DFT results

Ta3MoCo2 [Fmm2], (110) surface, 4.3 Å film by GGA-PBE => DOS within ~0.2 eV of EF 1.155 states/eV per atom